| Crystal | Symmetry | Functional | Result |
|---|---|---|---|
| AlZn2LiO4 | I-42m | optB88-vdW | calculated band gap 2.60 eV |
| Al4Ni5Hf | P4/mmm | vdW-DF3-opt2 | density of states within about 0.2 eV of the Fermi level 0.595 states/eV per atom |